Calculated properties

LDA run on CdMg₃ZnSTe₄ in Cm (remark: doubtful: it includes the strain energy of another functional's geometry) finished: energy of mixing ΔE_mix (reference states: CdZn₄STe₄ and CdMg₄STe₄, both in space group Imm2) = 2.670 meV atom⁻¹